(2×2)-O_hcp/Ru(0001) at θ_O = 0.25, surface Ru atom (bonded to 9 Ru, and to Si of the adsorbate; 1.2 Å below the adsorbate-free surface's top heavy atom) beside intact adsorbed SiCl2, adsorption density 0.99 nm⁻²
functional: r²SCAN ΔSCF on r²SCAN+rVV10 geometries
remark: its lab check passed, but had no case like this; a bond of the surface opens
Ru 3d5/2 binding energy (referenced to the Fermi level, calibrated to one measured line): 279.72 eV
binding energy offset of the ruthenium 3d5/2 photoemission peak from the substrate's own peak: -0.27 eV
Ru 3d5/2 CLS in the initial-state approximation, relative to the substrate peak: -0.36 eV
final-state term of ΔEB(Ru 3d5/2) relative to the substrate peak: 0.09 eV

bare RuAl(110), surface Ru atom (bonded to 6 Al and 4 Ru, and to C and Al of the adsorbate; 0.2 Å above the adsorbate-free surface's top heavy atom; one of 2 alike) beside intact adsorbed AlMe3, coverage 1.00 per nm²
functional: PBEsol ΔSCF on r²SCAN+rVV10 geometries
remark: its lab check passed, but had no case like this; its calibration, in a metal, may not carry over
Ru 3d5/2 binding energy (referenced to the Fermi level, calibrated to one measured line): 278.90 eV

adsorbate-free Pt (111) facet, Ru atom (in C5H5Ru; bonded to 5 C, and to 4 Pt of the surface) of the adsorbed product of the step RuCp2 → Ru(C5H5)* + C5H5*, adsorption density 0.94 nm⁻²
functional: RPBE ΔSCF on r²SCAN+rVV10 geometries
remark: its lab check passed, but had no case like this; the program warned about the relaxation's electronic state; its calibration, in a metal, may not carry over; the product may have lower forms; less sure for a transition metal in a compound
Ru 3d5/2 binding energy (referenced to the Fermi level, calibrated to one measured line): 279.67 eV